Simulation summary

| Crystal | Symmetry | Theory | Remark | Formation energy from the elements [eV atom⁻¹] |
|---|---|---|---|---|
| ScSi2 | I41/amd, No. 141 | PET-MAD-S 1.6 (machine-learned potential) | - | -0.4 |
| Ta2Nb3Te4 | Cm, No. 8 | r2SCAN meta-GGA | doubtful: it relaxed to a cell whose proportions differ from the given one's by over 8% | -0.4 |
| SrZnIn3 | I4mm, No. 107 | TM | doubtful: it includes the strain energy of another functional's geometry | -0.3 |
| Mo3W5 | Im-3m, No. 229 | r2SCAN meta-GGA | - | 0.0 |